crystal & symmetry & case & method & remark & result \\
\hline
RbFeS2 & C2/c & on the lattice of RbFeSe2 & DFT (LDA) & - & largest on-site spin moment 3.019 μ_B \\
Fr$_{2}$Mn$_{2}$BrCl$_{5}$ & #38 & - & RS-DDH & not the ground state & largest on-site spin moment 4.578 μ_B \\
CsLiMnTe$_{2}$ & #119 & - & WC & not the ground state & largest on-site spin moment 4.342 μ_B \\
Ba2GdSbO6 & Fm-3m & - & DFT-r2SCAN & - & largest on-site spin moment 6.739 μ_B \\
CrCdGaF$_{6}$ & #149 & - & DFT-r2SCAN & - & largest on-site spin moment 2.560 μ_B \\
Mn$_{2}$RuC$_{6}$N$_{6}$ & #162 & - & DFT-r2SCAN & not the ground state & largest on-site spin moment 4.408 μ_B \\
CaCoPtO6 & P312 & - & DFT-PBEsol & doubtful: two programs disagree under PBEsol & largest on-site spin moment 1.000 μ_B \\
Cu$_{2}$CoCrO$_{4}$ & #12 & +2.4% equibiaxial strain in (001) & PBEsol+U & - & largest on-site spin moment 2.980 μ_B \\
RbCoF$_{6}$ & #166 & in the unit cell of RbIrF$_{6}$ & DFT-HSE06 & - & largest on-site spin moment 1.720 μ_B \\
O & #136 & pressurized to 1.5 GPa & HSE06+D3 & - & largest on-site spin moment 0.830 μ_B \\
Mn₄SSeTe₂ & R3m, rhombohedral & on the lattice of Zn4SSeTe2 & HISS & - & largest on-site spin moment 4.605 μ_B \\
KCrO$_{2}$ & #63 & - & DD-r2SCANH & - & largest on-site spin moment 2.629 μ_B \\
MnCo5 & P-62m & - & LDA (VWN) & doubtful: the run may have ended in a false, metastable or unconverged electronic or spin state & largest on-site spin moment 0.000 μ_B \\
MoHfWO₆ & P1 & - & DFT-HSE06 & not the ground state & largest on-site spin moment 0.967 μ_B \\
Ag$_{2}$FeSiS$_{4}$ & #42 & - & PBEsol+SOC & - & largest on-site spin moment 3.070 μ_B; largest absolute orbital contribution to an atom's magnetic moment 0.029 μ_B \\
CoPt$_{3}$O$_{6}$ & #65 & pressurized to 8 GPa & DFT-HSE06 & not the ground state & largest on-site spin moment 2.730 μ_B \\